DFT results

α-cristobalite SiO2(101) with 4.9 single silanols per nm², C atom (in C12H34HfN4; bonded to 3 H and C; one of 4 alike) of reacted Hf(NEtMe)4 (turned into C12H34HfN4 (with H2 from the slab, on O)), coverage 0.61 per nm² by HSE06 ΔSCF on r2SCAN+rVV10 geometries (remark: its lab check passed, but had no case like this; other products may be lower) => BE(C 1s) relative to E_vac of the surface prior to adsorption (single-line experimental calibration) 291.13 eV